DFT results

compound	symmetry	method	magnetic moment [μB/atom]
Ti6PdAl	C2/m	r²SCAN	0.00
Ni8P	I4/mmm, tetragonal	r²SCAN	0.45
NaFe(SO4)F·2H2O	P21/m, monoclinic	r2SCAN+U	0.00
RbTl2CeI8	P-1, triclinic	r2SCAN+rVV10	0.02
Fe2Co5AlB2	P4/mbm, tetragonal	r²SCAN	1.05
V3Te2Se4	P3m1, trigonal	r2SCAN+rVV10	0.00
CoMnCr2O6	R3, rhombohedral	r2SCAN+U	0.60
KAg2PtF8	P-1	r²SCAN	0.00
K4NaPu3O8	R-3m, rhombohedral	r²SCAN	0.81
Rh2PtGe	Cmcm, orthorhombic	r²SCAN	0.21
Y2NiF8	C2/m, monoclinic	r2SCAN+U	0.00
TiFeNiPt	Pmmm, orthorhombic	r²SCAN	0.47